Calculated properties

| Compound | Case | Method | Remark | Result |
|---|---|---|---|---|
| free-standing (112) slab of tetragonal (P42/nmc) Hf₀.₅Zr₀.₅O₂ with 8 cation layers | indexed on a 3.6 × 3.6 × 5.2 Å cell, Hf and Zr in alternate planes, with 3 NH3 taken up on each face per 37 Å² cell | one-shot HSE06 on r2SCAN+rVV10 orbitals and geometries | not checked against measurements; it may have no barrier to the lower form; some molecules are loosely bound and turn easily; sensitive to the arrangement of H; only metastable; the k-mesh can miss a band edge | E_ea relative to the bulk conduction-band edge (mean of both sides) -0.17 eV |
| unsupported (0001) nanosheet of 3 cation layers taken from the wurtzite polymorph of ZnO (P6_3mc) | 2×2 cell, with 2 × (OH⁻ added on the positive face and H⁺ added on the negative face) per 36 Å² cell | one-shot HSE06 on r2SCAN+rVV10 orbitals and geometries | not checked against measurements; sensitive to the arrangement of H; the k-mesh can miss a band edge | E_vac − E_CBM(bulk) at the positive polar face 2.63 eV; electron affinity χ of the negatively poled surface, referenced to the bulk conduction band minimum 3.47 eV |
| freestanding (011)-oriented monoclinic HfO₂ (P21/c) thin film with a thickness of 8 cation layers | with 3 × (O replaced by 2 F) on each face per 37 Å² cell | one-shot HSE06 on r2SCAN+rVV10 orbitals and geometries | not checked against measurements; the k-mesh can miss a band edge | E_ea relative to the bulk conduction-band edge (mean of both sides) 4.73 eV |
| free-standing (100) slab of tetragonal (P42/nmc) ZrO₂ with 5 cation layers | indexed on a 3.6 × 3.6 × 5.2 Å cell, bare | r2SCAN+rVV10 | not checked against measurements; the k-mesh can miss a band edge | E_ea relative to the bulk conduction-band edge (mean of both sides) 1.48 eV |
| 8-cation-layer CeO₂(110) slab (fluorite, Fm-3m) in vacuum | with 2 × (O added as a peroxide) on each face per 42 Å² cell | one-shot HSE06 on r2SCAN+rVV10 orbitals and geometries | not checked against measurements; one-shot gaps come out too wide in this compound; the k-mesh can miss a band edge | E_ea relative to the bulk conduction-band edge (mean of both sides) 2.90 eV |
| a free-standing (01-12) film of 10 cation layers cut from α (corundum, R-3c) Ga2O3 | indexed on a 5.0 × 5.0 × 13.4 Å cell, bare | r2SCAN+rVV10 | not checked against measurements; the k-mesh can miss a band edge | E_ea relative to the bulk conduction-band edge (mean of both sides) 3.83 eV |
| free-standing (100) film of 6 cation layers cut from body-centred tetragonal (P42/mnm) GaN | indexed on a 5.5 × 5.5 × 3.2 Å cell, bare | one-shot HSE06 on r2SCAN+rVV10 orbitals and geometries | not checked against measurements; the k-mesh can miss a band edge | E_ea relative to the bulk conduction-band edge (mean of both sides) 3.33 eV |
| theta-Al₂O₃ (010) slab model (space group C2/m, 7 cation layers, no substrate) | indexed on a 11.8 × 2.9 × 5.6 Å cell, bare | one-shot HSE06 on r2SCAN+rVV10 orbitals and geometries | not checked against measurements; it may have no barrier to the lower form; only metastable; the k-mesh can miss a band edge | E_ea relative to the bulk conduction-band edge (mean of both sides) 2.49 eV |
| 8-cation-layer unsupported (100) slab of anatase TiO₂ (space group I41/amd) | bare | one-shot HSE06 on r2SCAN+rVV10 orbitals and geometries | not checked against measurements; one-shot gaps come out too wide in this compound; the k-mesh can miss a band edge | E_ea relative to the bulk conduction-band edge (mean of both sides) 4.04 eV |
| substrate-free SnO₂ film (tetragonal rutile, P42/mnm) with (110) orientation and 3 layers of cations | bare | one-shot HSE06 on r2SCAN+rVV10 orbitals and geometries | not checked against measurements; a one-shot gap may be too wide; the k-mesh can miss a band edge | χ (mean of both faces) 6.13 eV; calculated energy band gap (counting any surface states) 2.3 eV |
| unsupported (11-20) nanosheet of 7 cation layers taken from the wurtzite polymorph of AlN (P6_3mc) | bare | r2SCAN+rVV10 | not checked against measurements; the k-mesh can miss a band edge | E_ea relative to the bulk conduction-band edge (mean of both sides) 1.35 eV |
| freestanding (100)-oriented film of GeO₂ in the α-PbO₂ structure (Pbcn, 4 cation layers thick) | indexed on a 4.3 × 5.3 × 4.8 Å cell, bare | r2SCAN+rVV10 | not checked against measurements; the k-mesh can miss a band edge | E_ea relative to the bulk conduction-band edge (mean of both sides) 6.46 eV |